Calculated properties

According to DD-RSH-CAM, ordered Sc0.25Ga0.25Al0.5N [Pm, #6] has a calculated smallest direct gap of 4.806 eV.